Calculated properties

Formula; Symmetry; System; Functional; Remark; Result
gaseous BH2(SiH3); -; name: (silyl)borane; ωB97X-D3(BJ); -; "Hirshfeld charge of the boron atom 0.09 e; net Hirshfeld charge on each monatomic H ligand of the central B -0.05 e; Hirshfeld partial charge on the silyl ligand 0.01 e"
Si2N2O; Cmc21; Ge on Si's site, charge -1, spin 1/2, about C1 symmetry, nucleus: N with 2 Si at 1.66 to 1.67 Å and 1 Ge at 1.95 Å, 1.95 Å from the atom with the most spin; DFT-HSE06; this charge is never the stable one; l = 1 component of the spin population in the atom's PAW sphere 0.104 electrons
stepped Ir(100) with a close-packed step and a single Ir adatom; -; -; DFT-PBEsol; -; relative energy of the lower-edge step site (terrace = 0) -0.482 eV
cleavage of SiH* to H* + Si* on Ru(0001) with a preadsorbed F adlayer of areal density 11.8 nm⁻²; -; slab area 1.02 × 10⁻¹⁴ cm² per cell; harmonic transition-state theory on r2SCAN+rVV10//rev-vdW-DF2; "the same calculation in rev-vdW-DF2 missed its lab check on clean surfaces' barriers; only an estimate, as no saddle converged"; log10 of the site-normalized backward rate constant in s⁻¹ at unit coverages, 300 °C 12.2
reaction Pt(MeCp)(CH3)3* → Pt(cyclo[C(CH2)CHCHCHCH])(CH3)3* + H* on Si-terminated PtSi(011) (axes b < a < c); -; -; harmonic transition-state theory on r2SCAN+rVV10//rev-vdW-DF2; "the same calculation in rev-vdW-DF2 missed its lab check on barriers; a pose with a barely broken bond is lower"; log10 of the site-normalized backward rate constant in s⁻¹ at unit coverages, 300 °C -2.7
Al; Fm-3m; Co solute substituting for Al at the edge dislocation with Burgers vector 1/2⟨110⟩, b = 1/2⟨110⟩, line direction ⟨112⟩, slip plane (111), defect spacing of 9.8 Å along the line; DFT-PBEsol; -; "shortest interatomic distance to Co at the core 2.54 Å; net charge of Co at the dislocation core from Löwdin population analysis 0.49 e; core-centre distance of the minimum-energy site 3.5 Å; excess Voronoi volume of the lowest-energy site, evaluated in the undecorated dislocation core -2.0 %"
isolated neutral Lu–Au atom pair; -; lowest-energy electronic solution found, head-on encounter, energy as ECM; scalar-relativistic ωB97M-V; not checked against measurements; "closest-approach distance at 1000 eV 0.765 Å; closest-approach distance at 3000 eV 0.581 Å"
amorphous Si3N4 with 4.3 F and 4.3 NH per nm²; -; reaction aniline → NHPh* + H* (by N-H scission, opening one of the surface's Si-N bonds), 1.16 nm² cell; r2SCAN+rVV10; "its edge-sharing tetrahedra may be unusually reactive; one patch of a glass that a learned potential made; the slab has a lower form"; "length of the new H-N bond in the product 1.02 Å; length of the new N-Si bond in the product 1.71 Å"